DFT results

clean W(110) surface, bis(acetylacetonato)dioxomolybdenum adsorbed on a full inhibitor layer of aniline (bound by aniline → C6H6N* + ½ H2; 2.7 per nm²), supercell area 1.48 nm², p_gas = 10 Pa; transition-state theory on optB88-vdW//r2SCAN+rVV10 (remark: not checked against measurements; with estimated vibrations); log10 of the equilibrium fractional coverage by the intact molecule, ignoring reactions (250 °C) 0.0
TiN(100) (clean surface), MoCl5 adsorbed on a full inhibitor layer of acetone (bound by acetone → C3H5O* + ½ H2; 3.4 per nm²), supercell area 1.78 nm², p_gas = 10 Pa; transition-state theory on optB88-vdW//r2SCAN+rVV10 (remark: not checked against measurements; with estimated vibrations); log10 of the equilibrium fractional coverage by the intact molecule, ignoring reactions (400 °C) 0.0
amorphous SiO2 surface with a Si-CH3 density of 4.1 nm⁻², (1-ethyl-1,4-cyclohexadiene)(ethylbenzene)ruthenium adsorbed, supercell area 1.45 nm², p_gas = 10 Pa; transition-state theory on ωB97M-V//r2SCAN+rVV10 (remark: not checked against measurements; one patch of a glass that a learned potential made; the slab may have a lower form); log10 of the equilibrium fractional coverage by the intact molecule, ignoring reactions (250 °C) -7.1
clean Ru(0001) surface, HfCl4 adsorbed on a full inhibitor layer of 1,2-ethanedithiol (bound by ethanedithiol → C2H5S2* + ½ H2; 3.2 per nm²), less one molecule per cell,, supercell area 1.57 nm², p_gas = 10 Pa; transition-state theory on optB88-vdW//r2SCAN+rVV10 (remark: not checked against measurements; with estimated vibrations); log10 of the equilibrium fractional coverage by the intact molecule, ignoring reactions (250 °C) 0.0
clean Cu(110) surface, MoO2Cl2 adsorbed on a full inhibitor layer of butanethiol (bound by BuSH → C4H9S* + ½ H2; 5.6 per nm²), supercell area 1.08 nm², p_gas = 10 Pa; transition-state theory on r2SCAN+rVV10 (remark: not checked against measurements; with estimated vibrations); log10 of the equilibrium fractional coverage by the intact molecule, ignoring reactions (400 °C) -10.0
amorphous HfO2 with 6.7 OH per nm², Si3H8 adsorbed, 1.19 nm² cell, gas at 10 Pa; transition-state theory on HSE06-D3(BJ)//r2SCAN+rVV10 (remark: not checked against measurements; one patch of a glass that a learned potential made); log10 of the equilibrium fractional coverage by the intact molecule, ignoring reactions (250 °C) -3.7
amorphous Si3N4, surface groups: 4.3 NH2/nm² + 4.3 NH/nm², tetrakis(dimethylamido)hafnium adsorbed on a full inhibitor layer of octylphosphonic acid (bound by OctPO3H2 + NH2* → PC8H18O3* + NH3; 4.3 per nm²), less one molecule per cell,, supercell area 1.16 nm², p_gas = 10 Pa; transition-state theory on rev-vdW-DF2//r2SCAN+rVV10 (remark: not checked against measurements; one patch of a glass that a learned potential made; the reference layer relaxed to a lower form; the slab has a lower form; with estimated vibrations); log10 of the equilibrium fractional coverage by the intact molecule, ignoring reactions (250 °C) -10.3